Relaxed structures from a DFT study of these cases:
- an O vacancy with added F near the interface of Al2O3 on Ge(001)
- an O vacancy near the interface of Al2O3 on Ge(001)

They can include metastable forms and reference structures, such as a clean host or a free molecule. Learned potentials proposed many of the starting structures, and made any amorphous part.

A periodic cell (Al52FGe96H4O89, charge -3), relaxed in HSE06:
242
Lattice="11.3521 0 0 0 11.3521 0 0.9681 0.4424 29.8057" pbc="T T T"
O 8.54 8.769 0.075
Ge 2.084 1.973 0.519
Ge 4.407 4.244 0.474
Ge 5.048 10.567 0.458
Ge 7.496 1.427 0.695
Ge 10.624 4.884 0.75
Ge 1.095 6.557 0.809
Ge 7.49 7.469 0.831
Ge 9.896 9.726 0.868
Ge 3.374 0.325 1.891
Ge 5.994 2.946 1.907
Ge 0.334 3.042 1.928
Ge 3.101 5.754 1.95
Ge 5.872 8.808 2.01
Ge 8.872 5.867 2.099
Ge 0.264 8.489 2.064
Ge 8.804 0.078 2.195
Ge 1.789 10.124 3.216
Ge 4.501 7.253 3.338
Ge 10.326 1.558 3.39
Ge 7.369 4.41 3.362
Ge 4.673 1.598 3.496
Ge 1.799 4.315 3.465
Ge 10.224 7.238 3.619
Ge 7.384 10.007 3.559
Ge 0.402 0.13 4.768
Ge 8.838 2.975 4.776
Ge 5.968 5.848 4.777
Ge 3.117 8.682 4.762
Ge 6.023 0.137 4.914
Ge 3.205 2.95 4.9
Ge 0.353 5.753 4.871
Ge 8.817 8.649 4.985
Ge 1.741 7.243 6.246
Ge 4.562 10.046 6.237
Ge 1.783 1.508 6.268
Ge 7.466 1.565 6.279
Ge 4.603 4.424 6.259
Ge 10.26 4.352 6.251
Ge 7.384 7.189 6.295
Ge 10.306 10.109 6.256
Ge 8.892 0.149 7.695
Ge 0.337 2.934 7.654
Ge 6.021 2.985 7.671
Ge 3.169 5.822 7.67
Ge 8.841 5.769 7.667
Ge 0.323 8.649 7.673
Ge 5.978 8.64 7.672
Ge 3.189 11.449 7.686
Ge 4.611 1.533 9.095
Ge 10.311 1.55 9.122
Ge 1.758 4.355 9.084
Ge 7.453 4.364 9.104
Ge 4.58 7.231 9.096
Ge 10.253 7.202 9.084
Ge 1.764 10.048 9.085
Ge 7.436 10.051 9.077
Ge 3.157 2.909 10.527
Ge 8.874 2.954 10.518
Ge 6.017 5.802 10.468
Ge 11.676 5.766 10.495
Ge 3.15 8.624 10.502
Ge 8.829 8.611 10.507
Ge 0.412 11.498 10.51
Ge 6.047 11.48 10.518
Ge 10.317 10.053 11.824
Ge 4.616 4.375 11.856
Ge 1.751 7.18 11.912
Ge 4.535 10.09 11.883
Ge 7.491 1.539 11.96
Ge 10.308 4.322 11.958
Ge 7.392 7.184 11.954
Ge 1.767 1.516 12.064
Ge 5.986 2.956 13.308
Ge 3.103 5.648 13.283
Ge 8.855 5.736 13.338
Ge 5.904 8.649 13.279
Ge 11.703 8.665 13.268
Ge 9.019 11.47 13.304
Ge 11.703 2.957 13.495
Ge 3.248 11.451 13.478
Ge 7.439 10.072 14.534
Ge 4.484 7.142 14.675
Ge 10.253 7.258 14.664
Ge 7.528 4.216 14.802
Ge 1.607 10.095 14.838
Ge 4.557 1.719 14.873
Ge 2.075 4.093 14.93
Ge 10.469 1.313 14.991
Ge 6.612 0.623 15.754
Ge 0.518 5.817 15.766
Ge 6.271 5.997 15.93
Ge 8.564 8.501 15.981
Ge 8.483 2.275 16.082
Ge 2.781 8.328 16.08
Ge 10.975 10.512 16.4
O 7.41 7.217 16.671
O 1.486 7.092 16.827
H 11.07 5.261 16.983
H 6.387 11.51 17.202
O 3.558 9.048 17.447
O 9.022 9.357 17.431
Ge 4.293 1.796 17.537
O 5.868 3.107 17.615
O 5.682 5.869 17.676
F 1.707 1.681 17.798
O 3.408 3.496 17.772
O 8.644 2.479 17.912
O 11.564 10.628 18.04
O 6.429 9.144 18.231
Al 4.853 4.399 18.274
Al 6.548 7.335 18.498
Al 1.788 3.171 18.61
Al 0.947 6.723 18.556
Al 4.724 9.15 18.671
Al 6.995 2.462 18.894
O 1.724 5.143 18.858
O 11.349 3.17 19.006
Al 8.273 9.301 19.026
O 5.745 1.292 19.311
O 10.682 6.196 19.331
O 8.049 7.512 19.424
O 1.241 8.189 19.38
Al 9.843 2.273 19.49
Al 11.648 9.64 19.457
O 5.008 7.66 19.58
O 4.421 4.779 19.9
O 9.978 9.103 19.899
O 4.416 10.382 19.911
O 8.173 1.773 20.122
O 6.863 3.818 20.082
Al 11.105 4.606 20.082
O 7.662 10.604 20.076
Al 5.996 11.242 20.226
O 2.457 3.08 20.311
Al 9.712 7.383 20.343
Al 2.69 4.93 20.379
O 10.291 0.721 20.569
O 9.665 3.754 20.666
O 1.333 10.649 20.714
Al 3.071 10.468 21.08
Al 5.637 4.433 21.21
O 2.956 6.54 21.171
Al 8.574 0.346 21.262
Al 8.121 3.208 21.34
O 0.988 5.001 21.307
Al 4.498 7.488 21.27
Al 11.633 0.436 21.642
O 5.609 6.14 21.748
O 11.095 7.38 21.738
Al 2.708 2.407 21.907
Al 1.341 6.649 21.901
O 8.722 6.955 21.856
O 3.406 0.649 22.024
O 3.503 8.997 22.014
O 6.172 11.468 21.999
O 4.552 3.302 22.106
O 6.227 8.513 22.147
O 0.962 1.883 22.35
Al 7.031 6.966 22.329
O 8.56 1.762 22.434
O 7.226 4.284 22.449
O 8.483 10.393 22.657
Al 4.853 0.591 23.076
Al 9.991 7.112 23.073
Al 6.739 9.907 23.083
O 11.254 10.903 23.157
O 2.554 3.258 23.531
O 1.626 6.757 23.58
Al 4.278 3.469 23.841
Al 3.837 9.073 23.766
Al 9.725 10.281 23.948
O 5.082 10.384 23.91
Al 0.861 2.693 24.04
O 7.344 6.468 24.015
Al 8.788 1.876 24.131
Al 7.087 4.602 24.163
O 9.959 8.483 24.183
O 4.798 1.828 24.322
O 10.33 5.806 24.264
O 10.248 2.887 24.371
O 4.393 7.61 24.422
O 7.336 2.76 24.625
O 5.27 4.78 24.578
O 2.565 10.035 24.639
Al 1.023 10.927 24.559
Al 12.078 5.943 24.719
O 7.131 9.162 24.837
O 9.005 11.64 24.939
O 1.288 1.246 25.063
O 12.168 4.248 25.168
Al 9.91 4.376 25.371
Al 7.62 7.519 25.391
Al 4.894 6.36 25.459
O 11.199 10.078 25.581
O 8.141 4.704 25.709
Al 10.693 8.276 25.934
Al 5.161 1.486 26.056
O 11.998 6.999 26.143
O 6.566 0.405 26.172
Al 6.405 10.009 26.263
Al 7.29 3.23 26.364
O 9.025 7.668 26.423
Al 3.235 10.163 26.357
O 3.706 0.598 26.462
O 6.325 6.923 26.491
O 2.74 3.116 26.648
O 3.76 5.895 26.738
Al 8.392 11.717 26.689
Al 2.106 1.457 26.755
O 5.633 2.985 26.839
Al 0.888 3.845 26.945
O 8.462 2.153 27.02
O 10.427 4.033 27.03
O 2.75 8.523 26.956
O 4.868 9.627 26.956
O 1.684 10.986 27.216
Al 2.13 6.851 27.263
O 7.913 10 27.306
Al 11.26 10.584 27.423
O 9.989 0.408 27.525
O 11.933 2.182 27.501
Al 3.436 4.363 27.612
O 10.698 8.926 27.649
Al 10.129 2.276 27.776
O 1.75 5.103 27.843
Al 8.968 8.705 27.947
Al 6.39 6.853 28.293
Al 3.868 8.63 28.423
O 6.267 5.22 28.89
O 7.99 7.504 28.908
H 5.577 10.493 28.92
O 2.603 1.377 28.993
O 2.535 7.339 28.962
Al 2.127 11.062 28.983
O 5.227 7.805 29.067
H 11.014 5.049 29.181
O 11.764 10.809 29.287
O 3.957 3.795 29.35
O 3.285 9.939 29.432
O 9.652 2.575 29.457
O 7.336 0.741 29.703

A periodic cell (Al52FGe96H4O89, charge -1), relaxed in HSE06:
242
Lattice="11.3521 0 0 0 11.3521 0 0.9681 0.4424 29.8057" pbc="T T T"
O 8.545 8.724 0.079
Ge 2.074 1.966 0.517
Ge 4.393 4.223 0.478
Ge 5.042 10.547 0.478
Ge 7.479 1.412 0.696
Ge 10.622 4.866 0.767
Ge 1.091 6.542 0.814
Ge 7.48 7.438 0.843
Ge 9.893 9.703 0.866
Ge 3.366 0.313 1.901
Ge 5.984 2.926 1.921
Ge 0.339 3.028 1.948
Ge 3.099 5.739 1.957
Ge 5.877 8.79 2.028
Ge 8.87 5.844 2.119
Ge 0.263 8.471 2.073
Ge 8.803 0.061 2.188
Ge 1.791 10.101 3.229
Ge 10.328 1.531 3.396
Ge 7.37 4.383 3.38
Ge 4.506 7.229 3.35
Ge 4.667 1.577 3.515
Ge 1.805 4.3 3.481
Ge 10.227 7.219 3.634
Ge 7.395 9.991 3.567
Ge 0.406 0.108 4.783
Ge 8.846 2.948 4.789
Ge 5.973 5.826 4.795
Ge 3.124 8.658 4.775
Ge 6.031 0.112 4.926
Ge 3.207 2.934 4.924
Ge 0.359 5.732 4.887
Ge 8.823 8.631 5.001
Ge 1.783 1.486 6.289
Ge 7.479 1.535 6.294
Ge 10.27 4.324 6.266
Ge 4.614 4.402 6.284
Ge 1.754 7.215 6.263
Ge 7.392 7.167 6.314
Ge 4.577 10.014 6.251
Ge 10.316 10.084 6.275
Ge 8.903 0.12 7.721
Ge 0.338 2.907 7.686
Ge 6.04 2.958 7.685
Ge 8.854 5.743 7.679
Ge 3.183 5.8 7.701
Ge 0.34 8.624 7.688
Ge 5.985 8.609 7.702
Ge 3.209 11.425 7.69
Ge 4.631 1.503 9.104
Ge 1.776 4.323 9.107
Ge 7.474 4.329 9.12
Ge 4.601 7.195 9.145
Ge 10.271 7.172 9.091
Ge 1.8 10.016 9.089
Ge 7.447 10.02 9.104
Ge 10.316 1.515 9.165
Ge 3.187 2.871 10.544
Ge 0.344 5.744 10.507
Ge 6.045 5.744 10.504
Ge 3.169 8.608 10.542
Ge 8.844 8.571 10.518
Ge 0.455 11.456 10.515
Ge 6.059 11.461 10.546
Ge 8.874 2.928 10.567
Ge 10.35 10.014 11.805
Ge 4.615 4.337 11.906
Ge 1.762 7.161 11.934
Ge 4.577 10.069 11.937
Ge 7.474 1.51 12.025
Ge 10.331 4.305 11.971
Ge 7.415 7.14 11.97
Ge 1.791 1.497 12.077
Ge 3.13 5.647 13.309
Ge 5.94 8.599 13.305
Ge 11.694 8.619 13.283
Ge 9.094 11.463 13.27
Ge 5.987 2.971 13.435
Ge 8.873 5.689 13.359
Ge 11.743 2.949 13.493
Ge 3.15 11.328 13.534
Ge 7.625 9.928 14.449
Ge 4.524 7.11 14.717
Ge 10.336 7.136 14.691
Ge 4.849 1.278 14.868
Ge 2.169 4.011 14.899
Ge 7.566 4.205 14.885
Ge 1.546 10.008 14.918
Ge 10.562 1.276 14.962
Ge 6.906 0.386 15.82
Ge 0.612 5.691 15.794
Ge 6.301 5.986 16.009
Ge 8.675 8.411 16.006
Ge 8.595 2.241 16.061
Ge 2.796 8.273 16.098
Ge 10.91 10.51 16.443
O 7.449 7.225 16.694
O 1.529 7.008 16.835
H 11.124 5.136 16.981
H 6.594 11.254 17.224
Ge 4.622 2.125 17.288
O 6.047 3.303 17.367
O 9.016 9.367 17.431
O 3.527 9.062 17.451
O 5.707 5.951 17.75
F 2.007 1.639 17.856
O 8.699 2.434 17.926
O 3.656 3.468 17.979
O 11.47 10.753 18.078
O 6.385 9.184 18.209
Al 6.537 7.407 18.526
Al 5.119 4.467 18.555
Al 0.932 6.736 18.553
Al 1.876 3.122 18.673
Al 4.687 9.182 18.68
O 5.646 1.368 18.799
Al 7.048 2.593 18.764
O 1.656 5.099 18.869
O 11.393 3.089 19.006
Al 8.263 9.364 19.03
O 10.667 6.216 19.313
O 1.176 8.252 19.291
O 8.029 7.582 19.443
Al 9.837 2.254 19.481
Al 11.598 9.7 19.452
O 4.991 7.729 19.619
O 6.498 3.993 19.744
O 4.364 10.518 19.823
O 9.936 9.155 19.92
O 7.585 10.748 19.937
Al 11.14 4.604 20.007
O 4.289 4.939 20.005
Al 5.918 11.43 19.997
O 7.975 1.961 20.18
Al 9.699 7.415 20.338
O 2.437 3.119 20.372
Al 2.594 4.981 20.429
O 10.135 0.769 20.561
O 9.657 3.78 20.598
O 1.271 10.712 20.703
Al 3.031 10.537 21.047
Al 5.555 4.47 21.229
O 2.841 6.633 21.159
Al 8.293 0.415 21.311
O 0.921 5.037 21.319
Al 4.418 7.49 21.267
Al 8.263 3.192 21.475
Al 11.513 0.477 21.622
O 6.201 0.566 21.677
O 11.055 7.445 21.745
O 5.554 6.169 21.794
O 8.71 6.91 21.826
Al 2.648 2.398 21.938
Al 1.268 6.685 21.938
O 3.398 0.694 21.985
O 3.51 9.062 21.957
O 4.56 3.275 22.122
O 6.276 8.527 22.145
O 7.183 4.276 22.325
Al 7.02 6.968 22.297
O 0.898 1.897 22.351
O 8.647 1.776 22.488
O 8.353 10.443 22.688
Al 4.954 0.748 22.904
Al 9.945 7.123 23.074
O 11.203 10.916 23.137
Al 6.772 9.757 23.243
O 2.525 3.267 23.533
O 1.605 6.769 23.6
Al 3.88 9.178 23.703
O 5.177 10.492 23.68
Al 4.25 3.47 23.857
Al 9.694 10.3 23.933
O 7.354 6.458 23.978
Al 0.828 2.708 24.059
Al 7.055 4.61 24.109
Al 8.797 1.879 24.204
O 9.878 8.503 24.173
O 4.807 1.833 24.296
O 10.307 5.823 24.259
O 10.233 2.913 24.393
O 4.421 7.709 24.391
O 5.247 4.816 24.531
Al 1.015 10.937 24.529
O 7.324 2.797 24.564
O 2.599 10.086 24.604
Al 12.054 5.955 24.734
O 7.085 9.105 24.921
O 8.988 11.624 24.953
O 1.263 1.252 25.053
O 12.146 4.263 25.175
Al 9.888 4.405 25.388
Al 4.85 6.409 25.426
Al 7.618 7.443 25.42
O 11.205 10.072 25.556
O 8.111 4.728 25.678
Al 10.669 8.29 25.933
Al 5.152 1.464 26.028
O 11.963 7.008 26.149
O 6.558 11.728 26.178
Al 7.267 3.251 26.329
O 3.69 0.603 26.447
O 9.018 7.647 26.44
Al 6.408 9.984 26.361
Al 3.206 10.169 26.355
O 6.294 6.89 26.487
O 2.721 3.13 26.642
O 3.714 5.91 26.691
Al 8.379 11.709 26.706
Al 2.093 1.467 26.751
O 5.623 2.973 26.793
O 8.466 2.164 26.928
Al 12.219 3.859 26.952
O 10.405 4.057 27.041
O 2.715 8.534 26.953
O 4.836 9.626 26.952
O 1.668 10.998 27.21
Al 2.098 6.864 27.263
O 7.916 9.993 27.352
Al 11.247 10.595 27.415
O 9.974 0.417 27.525
O 11.91 2.193 27.487
Al 3.411 4.383 27.605
O 10.682 8.942 27.636
Al 10.11 2.288 27.762
O 1.73 5.115 27.848
Al 8.969 8.683 27.978
Al 6.368 6.833 28.297
Al 3.838 8.63 28.426
O 6.237 5.199 28.884
O 7.971 7.48 28.917
H 5.562 10.462 28.948
O 2.579 1.382 28.988
O 2.518 7.339 28.964
O 5.208 7.803 29.047
Al 2.108 11.064 28.982
H 11.006 5.016 29.204
O 3.939 3.791 29.347
O 11.747 10.801 29.283
O 9.594 2.579 29.429
O 3.266 9.943 29.434
O 7.32 0.724 29.704

A periodic cell (Al52Ge96H4O90), relaxed in r2SCAN:
242
Lattice="11.3521 0 0 0 11.3521 0 0.9681 0.4424 29.8057" pbc="T T T"
O 8.537 8.73 0.089
Ge 2.079 1.96 0.523
Ge 4.403 4.217 0.477
Ge 5.048 10.554 0.471
Ge 7.496 1.412 0.708
Ge 10.623 4.864 0.769
Ge 1.095 6.536 0.818
Ge 7.476 7.432 0.853
Ge 9.896 9.703 0.876
Ge 3.379 0.319 1.91
Ge 5.998 2.93 1.929
Ge 0.342 3.028 1.952
Ge 3.11 5.741 1.956
Ge 5.876 8.793 2.028
Ge 8.879 5.848 2.129
Ge 0.272 8.473 2.076
Ge 8.812 0.06 2.205
Ge 1.798 10.108 3.242
Ge 10.336 1.536 3.411
Ge 7.381 4.391 3.394
Ge 4.511 7.234 3.36
Ge 4.681 1.582 3.523
Ge 1.816 4.305 3.484
Ge 10.237 7.226 3.641
Ge 7.398 9.992 3.573
Ge 0.419 0.124 4.808
Ge 8.86 2.958 4.807
Ge 5.986 5.837 4.812
Ge 3.136 8.668 4.789
Ge 6.046 0.12 4.934
Ge 3.221 2.944 4.929
Ge 0.374 5.742 4.892
Ge 8.832 8.637 5.008
Ge 1.803 1.511 6.312
Ge 7.491 1.544 6.306
Ge 10.288 4.341 6.279
Ge 4.623 4.411 6.297
Ge 1.764 7.226 6.274
Ge 7.407 7.181 6.333
Ge 4.593 10.029 6.263
Ge 10.321 10.091 6.29
Ge 8.918 0.138 7.74
Ge 0.359 2.94 7.711
Ge 6.06 2.974 7.698
Ge 3.199 5.819 7.714
Ge 8.877 5.76 7.697
Ge 0.354 8.636 7.703
Ge 6.001 8.629 7.719
Ge 3.235 11.446 7.705
Ge 4.66 1.524 9.128
Ge 7.499 4.343 9.131
Ge 1.792 4.367 9.144
Ge 10.293 7.187 9.121
Ge 1.82 10.036 9.09
Ge 7.461 10.041 9.129
Ge 10.339 1.536 9.174
Ge 4.617 7.21 9.157
Ge 6.073 5.764 10.507
Ge 3.18 8.632 10.546
Ge 8.865 8.593 10.543
Ge 0.483 11.479 10.516
Ge 3.218 2.909 10.557
Ge 8.905 2.947 10.582
Ge 0.374 5.8 10.573
Ge 6.094 11.491 10.587
Ge 10.381 10.055 11.817
Ge 4.643 4.374 11.914
Ge 4.588 10.08 11.94
Ge 10.347 4.329 11.998
Ge 7.431 7.156 11.983
Ge 1.785 7.25 12.008
Ge 1.816 1.523 12.07
Ge 7.526 1.542 12.066
Ge 3.16 5.692 13.313
Ge 5.961 8.623 13.312
Ge 9.143 11.46 13.319
Ge 6.014 2.999 13.44
Ge 8.895 5.723 13.386
Ge 11.677 8.715 13.378
Ge 0.458 2.996 13.499
Ge 3.213 11.395 13.529
Ge 7.66 9.916 14.465
Ge 4.557 7.13 14.728
Ge 10.361 7.157 14.74
Ge 4.904 1.293 14.87
Ge 2.23 4.049 14.903
Ge 7.58 4.224 14.894
Ge 10.553 1.431 14.991
Ge 1.7 10.061 14.976
Ge 6.927 0.357 15.835
Ge 0.639 5.677 15.785
Ge 6.32 5.993 16.014
Ge 8.549 2.251 16.098
Ge 2.829 8.25 16.148
Ge 8.708 8.434 16.054
Ge 0.779 0.353 16.705
O 7.477 7.219 16.702
O 1.557 6.99 16.836
H 11.129 5.098 16.938
H 6.617 11.26 17.245
Ge 4.608 2.081 17.266
O 6.016 3.284 17.349
O 1.832 1.613 17.394
O 9.036 9.466 17.392
O 3.475 9.133 17.486
O 5.691 5.948 17.739
O 8.66 2.426 17.94
O 3.605 3.393 17.952
O 11.478 10.862 18.065
O 6.359 9.181 18.166
Al 5.082 4.447 18.522
Al 6.53 7.414 18.527
Al 1.805 2.994 18.555
Al 0.922 6.734 18.554
Al 4.68 9.187 18.686
O 5.624 1.35 18.795
Al 7.013 2.589 18.779
O 1.588 5.054 18.824
O 11.342 3.023 18.963
Al 8.293 9.393 18.994
O 1.169 8.289 19.206
O 10.659 6.213 19.302
O 8.039 7.611 19.411
Al 11.594 9.732 19.395
Al 9.792 2.222 19.495
O 4.974 7.717 19.601
O 6.466 4.004 19.716
O 4.347 10.511 19.832
O 9.952 9.168 19.89
O 7.567 10.741 19.927
Al 11.127 4.571 19.959
O 4.242 4.902 19.966
Al 5.9 11.419 20.009
O 7.94 1.96 20.193
O 2.389 3.012 20.275
Al 9.693 7.419 20.327
Al 2.545 4.903 20.364
O 10.096 0.735 20.554
O 9.643 3.764 20.586
O 1.256 10.711 20.679
O 2.781 6.596 21.069
Al 3.006 10.514 21.053
Al 5.522 4.458 21.207
Al 4.353 7.45 21.231
Al 8.265 0.396 21.326
O 0.906 4.959 21.295
Al 8.26 3.183 21.495
Al 11.48 0.451 21.615
O 6.186 0.564 21.684
O 11.052 7.406 21.736
O 5.518 6.16 21.768
O 8.687 6.903 21.803
Al 2.603 2.372 21.895
Al 1.251 6.609 21.93
O 3.479 9.021 21.943
O 3.371 0.671 21.989
O 4.508 3.271 22.085
O 6.274 8.53 22.132
O 0.854 1.882 22.327
O 7.149 4.257 22.318
Al 6.99 6.963 22.284
O 8.64 1.762 22.497
O 8.338 10.432 22.693
Al 4.928 0.732 22.911
Al 9.921 7.102 23.062
O 11.181 10.888 23.127
Al 6.758 9.741 23.252
O 2.485 3.252 23.496
O 1.645 6.693 23.579
Al 3.862 9.152 23.692
O 5.154 10.474 23.678
Al 4.207 3.466 23.831
Al 9.677 10.282 23.946
Al 0.797 2.693 24.043
O 7.337 6.445 23.965
Al 7.034 4.593 24.108
Al 8.777 1.863 24.216
O 10.303 5.806 24.246
O 9.864 8.481 24.166
O 4.787 1.838 24.285
O 10.211 2.902 24.398
O 4.418 7.693 24.385
O 5.223 4.802 24.512
Al 0.999 10.914 24.515
O 7.306 2.785 24.583
O 2.579 10.058 24.593
Al 12.057 5.93 24.726
O 7.075 9.094 24.928
O 1.245 1.232 25.034
O 8.969 11.611 24.968
O 12.135 4.24 25.176
Al 9.878 4.4 25.395
Al 4.842 6.392 25.42
Al 7.612 7.426 25.416
O 11.187 10.058 25.554
O 8.097 4.729 25.683
Al 10.666 8.27 25.935
Al 5.134 1.468 26.021
O 11.962 6.987 26.139
O 6.538 11.725 26.186
Al 3.195 10.146 26.348
O 3.68 0.582 26.425
Al 7.25 3.256 26.354
O 9.012 7.634 26.441
Al 6.397 9.976 26.37
O 6.288 6.873 26.485
O 2.725 3.106 26.614
Al 2.083 1.447 26.722
O 3.713 5.892 26.687
Al 8.361 11.705 26.727
O 5.589 2.986 26.801
O 8.443 2.162 26.965
Al 12.219 3.843 26.954
O 10.399 4.046 27.049
O 2.706 8.513 26.951
O 4.826 9.608 26.966
O 1.663 10.982 27.211
Al 2.099 6.837 27.263
O 7.905 9.983 27.365
Al 11.241 10.583 27.421
O 9.966 0.408 27.533
O 11.912 2.172 27.483
Al 3.438 4.346 27.585
O 10.685 8.924 27.645
Al 10.109 2.279 27.77
O 1.743 5.086 27.852
Al 8.967 8.673 27.982
Al 6.371 6.819 28.295
Al 3.839 8.616 28.427
O 6.248 5.175 28.871
O 7.975 7.465 28.923
H 5.559 10.481 28.94
O 2.595 1.372 28.993
O 2.52 7.324 28.965
Al 2.11 11.056 28.984
O 5.209 7.786 29.057
H 11.003 5.018 29.207
O 3.949 3.778 29.347
O 11.745 10.804 29.29
O 3.262 9.926 29.445
O 9.627 2.575 29.451
O 7.342 0.722 29.694
